With r2SCAN + spin-orbit coupling + Boltzmann transport with a constant relaxation time, we obtain for orthorhombic RuAl₆ in Cmcm (structure optimized with r2SCAN, axes chosen so that c > a > b) (remark: the same calculation in r2SCAN missed its lab check on Hall coefficients for a constant mean free path; a component's sign depends on the scattering that is assumed; so anisotropic that a polycrystal's value can lie far from the mean) an ordinary weak-field Hall coefficient at 295 K (negative if electron-like) (field along a) of 0.759 ×10⁻¹⁰ m³/C, an ordinary weak-field Hall coefficient at 295 K (negative if electron-like) (field along b) of 9.83 ×10⁻¹⁰ m³/C, an ordinary weak-field Hall coefficient at 295 K (negative if electron-like) (field along c) of 21.4 ×10⁻¹⁰ m³/C and an ordinary weak-field Hall coefficient at 295 K (negative if electron-like) (averaged over directions) of 10.6 ×10⁻¹⁰ m³/C.

Calculations on an O atom (bonded to 2 In and 2 Zn; 2.98 Å from the defect) at an O vacancy holding one H (charge +1; as H on metal; the missing O was bonded to 4 In; nearest metals In at 2.0 Å, In at 2.2 Å, In at 2.8 Å, In at 3.0 Å and In at 3.6 Å) in non-crystalline In-Zn oxide of metal composition In:Zn = 5:1 with HSE06 on r2SCAN geometries (remark: such values missed their lab check; a learned potential made the glass) yield a quadrupole coupling C_Q of ¹⁷O of 2.33 MHz.

Calculations on an O atom (bonded to 1 In and 2 Ga; 3.02 Å from the defect) at interstitial H (charge -1; as a hydroxyl; nearest metals Ga at 2.5 Å, Zn at 2.5 Å, Ga at 2.9 Å, Zn at 2.9 Å and Zn at 3.2 Å) in low-density a-InGaZnO₄ model with ρ = 4.75 g·cm⁻³ with HSE06 on r2SCAN geometries (remark: such values missed their lab check; a learned potential made the glass; metals trap two of the electrons, and in HSE06 such forms are almost never as stable as charge +1; includes a lasting rearrangement of the glass) yield a quadrupole coupling C_Q of ¹⁷O of 5.51 MHz.

Calculations on an In atom (bonded to 5 O; 2.68 Å from the defect) at an O vacancy (charge +2; the missing O was bonded to 2 In, 1 Ga and 1 Zn; nearest metals Zn at 1.8 Å, Ga at 2.5 Å, In at 2.6 Å, In at 2.7 Å and Zn at 3.5 Å) in non-crystalline In–Ga–Zn oxide with [In]:[Ga]:[Zn] = 4:2:3 with LAK on r2SCAN geometries (remark: such values missed their lab check, which had only other elements; a learned potential made the glass; the structure isn't a minimum in HSE06) yield a quadrupole coupling C_Q of ¹¹⁵In of 333 MHz.

Calculations on Na incorporated on the Hf sublattice in m-hafnium oxide (defects of charge -3, no scattering by free electrons or holes, mean over crystal directions) with HSE06 (partly with r2SCAN force constants) + T-matrix and Boltzmann transport (remark: the same calculation in r2SCAN missed its lab check on dopants that give free carriers; the defect's scattering is probably a little low; the host's anharmonic force constants fit less well than usual) yield a threshold defect concentration (lowering the lattice thermal conductivity at 300 K by 10%) of 4e+19 cm⁻³ and a threshold defect concentration (lowering the lattice thermal conductivity at 300 K by 50%) of 5.7e+20 cm⁻³.

With rev-vdW-DF2//r2SCAN+rVV10, we obtain for the reaction BuNH2 → C4H10N* + H* (by N-H scission; BuNH2 = butylamine) on clean Cu(111) (simulation cell cross-section 0.88 nm²) (remark: r2SCAN+rVV10 missed its lab check on barriers) an activation barrier (from the adsorbed state) of 1.62 eV and a transition-state energy (relative to the separated reactants) of 0.63 eV.

With r2SCAN+rVV10 on rev-vdW-DF2 geometries, we obtain for an ordered monolayer of the phosphonic acid C2H7O3P (R-PO(OH)2 → RPO3H* + ½ H2, R = ethyl) on clean Co(0001) (4.76 molecules/nm², 1 per cell) (remark: this kind of calculation missed its lab check; such changes were mostly too negative) a change in work function on coating of -1.72 eV.

Calculations on gaseous MoMeCl⁻ (sextet, anion of: chloro(methyl)molybdenum) with ωB97X-D3(BJ) yield a Hirshfeld charge on the Mo atom of 0.02 e, a Hirshfeld charge on the methyl ligand of -0.48 e, a Hirshfeld charge on the Cl atom of -0.54 e, a Hirshfeld spin population on the Mo atom of 4.71, a Hirshfeld spin population on the methyl ligand of 0.16 and a Hirshfeld spin population on the Cl atom of 0.14.

Calculations on Y-doped wurtzite AlN with Y on 33.3% of cation sites (zero pressure, one Al₃₂Y₁₆N₄₈ SQS) with PBEsol (remark: not checked against measurements) yield a lattice constant a of 3.350 Å and a lattice constant c of 5.151 Å.

Calculations on the reaction ScCp2Cl* + AlH(CH3)2* → ScCp2* + AlH(CH3)2Cl* on Al/Sc-terminated Al3Sc(111) with harmonic transition-state theory on RPBE//rev-vdW-DF2 (remark: the path may rise further; only an estimate, as no saddle converged; further bonds break past the saddle) yield a log10 of the forward rate constant in s⁻¹ (200 °C, per site at unit coverages) of 1.3, a log10 of the forward rate constant in s⁻¹ (300 °C, per site at unit coverages) of 3.3, a log10 of the forward rate constant in s⁻¹ (400 °C, per site at unit coverages) of 4.7 and a log10 of the backward rate constant in s⁻¹ (300 °C, per site at unit coverages) of 7.3.

With HSE06, we obtain for an O vacancy with added NH near the a-SiO₂/a-InGaZnO₄ interface (a-InGaZnO₄ side of interface 2, d = 1.2 Å) (remark: one site in one model; a metastable level; the glass itself may hold the carrier; this method missed its lab check) a transition level above valence band of amorphous InGaZnO4 (+1/0) of 0.31 eV.

Calculations on one Sn solute atom at a substitutional site 2.0 Å under the FM Ni(111) surface with rev-vdW-DF2 (remark: this method missed its lab check on pure metals) yield a substitution energy (Sn taken from solid α-Sn, Ni returned to ferromagnetic solid Ni) of -0.06 eV and a segregation energy (from the like site 4.0 Å deep, negative if this site is favored) of -0.04 eV.

With ωB97M-V//r2SCAN+rVV10, we obtain for the reaction Hf* + F* + Al(CH3)3(g) → Hf(CH3)* + AlF(CH3)2(g) at a top Hf atom (originally bonded to 6 F) on (100) facet of HfF₄ (1.52 nm^2 surface supercell) (remark: not checked against measurements) a reaction energy of the ligand's uptake of 0.14 eV.

Calculations on TiO₂ in the rutile structure with Ca on 1 of the Ti sites and H on 2 of the interstitial sites in 8 formula units (energetically most favorable arrangement found, stress-free monoclinic cell (Cm), referred to ideal rutile axes with a ≤ b) with LDA (remark: not checked against measurements) yield a lattice constant a of 4.492 Å, a lattice constant b of 4.806 Å, a lattice constant c of 2.992 Å, a volume per formula unit of 32.25 Å³ and a largest deviation of a cell angle from 90° of 3.2 degrees.

With r2SCAN+rVV10, we obtain for the reaction AlMe2(OiPr) → C5H12AlO* + H* (by C-H scission; AlMe2(OiPr) = isopropoxodimethylaluminium) on clean Ru(0001) (simulation cell cross-section 1.01 nm²) (remark: not checked against measurements) a reaction energy (from the separated reactants to the adsorbed products) of -3.48 eV.

Calculations on the loss of one H atom from adsorbed NH₃ to the Mo(110) surface, leaving NH₂* and H*, at a CO precoverage of 12.5 per nm² (cell cross-section 1.12 nm^2) with optB88-vdW//rev-vdW-DF2 (remark: the same calculation in rev-vdW-DF2 missed its lab check on clean surfaces' barriers; the products may have a lower form, or attract) yield a reverse activation barrier from the separately adsorbed products of 0.91 eV.

Calculations on the SiH₃Cl/W(110) adsorption system with detailed balance with unit sticking on r2SCAN+rVV10//rev-vdW-DF2 (remark: the same calculation in rev-vdW-DF2 missed its lab check on binding energies; some starts fell apart, so it may be short-lived) yield a log10 of the desorption rate constant in s⁻¹ (200 °C) of -17.6, a log10 of the desorption rate constant in s⁻¹ (300 °C) of -11.6 and a log10 of the desorption rate constant in s⁻¹ (400 °C) of -7.5.

With r2SCAN, we obtain for an O atom (bonded to 2 In, 1 Ga and 1 Zn; 2.45 Å from the defect) at interstitial H (charge -1; as H on metal; nearest metals Ga at 1.8 Å, In at 2.0 Å, In at 2.7 Å, In at 3.0 Å and Ga at 3.0 Å) in non-crystalline In–Ga–Zn oxide with [In]:[Ga]:[Zn] = 2:2:1 (remark: such values missed their lab check; a learned potential made the glass; usually not the lowest form at this charge; the sign means little, as η is near 1) a quadrupole coupling C_Q of ¹⁷O of -1.55 MHz and a field-gradient asymmetry η of 0.97.

With B2GP-PLYP-D3(BJ)//ωB97X-D3(BJ), we obtain for the gas-phase dissociative ionization e⁻ + c-C4HF7 → c-C4F7⁺ + H + 2 e⁻ (parent molecule: heptafluorocyclobutane) (remark: this method's mean absolute error is over its lab check's limit) a thermochemical threshold energy at 0 K of 14.32 eV.

Calculations on S adatom on a freestanding TiS₃ monolayer with rev-vdW-DF2 (remark: depends on the cell's size; not checked against measurements) yield a formation energy when neutral (from α-S) of 1.05 eV, a formation energy when neutral (Ti-rich) of 2.43 eV and a formation energy when neutral (S-rich) of 1.05 eV.

With ωB97M-V//ωB97X-D3(BJ), we obtain for the gas-phase dissociation GaMe3⁻ → GaMe2 + CH3⁻ (remark: not checked against measurements; the ion is at best metastable) a dissociation energy at 0 K of 2.98 eV.

Calculations on the reaction MoO2Cl2 → MoOCl2* + O* on NiAl (110), bare (simulation cell cross-section 0.92 nm²) with optB88-vdW//r2SCAN+rVV10 (remark: r2SCAN+rVV10 missed its lab check on barriers; other bonds change too) yield a transition-state energy (relative to the separated reactants) of -1.80 eV.

Calculations on the Al vacancy on Al-terminated D513 Ni2Al3(0001) (unreconstructed surface, lowest-energy termination) with r2SCAN + transition-state theory with r2SCAN vibrations (remark: this method missed its lab check on pure metals' adatoms; this ideal face wouldn't be stable in equilibrium) yield a log10 of the defect's own diffusion coefficient in cm²/s at 300 °C of -10.8, a log10 of the surface mass-transport diffusivity δD in cm³/s at 100 °C (stoichiometric crystal) of -45.6, a log10 of the surface mass-transport diffusivity δD in cm³/s at 300 °C (stoichiometric crystal) of -32.1 and a log10 of the surface mass-transport diffusivity δD in cm³/s at 400 °C (stoichiometric crystal) of -28.4.

Calculations on gaseous H5O3Si3 (SMILES O1[SiH]O[SiH2]O[SiH2]1) with ωB97M-V//ωB97X-D3(BJ) (remark: not checked against measurements) yield an adiabatic electron affinity of 1.84 eV.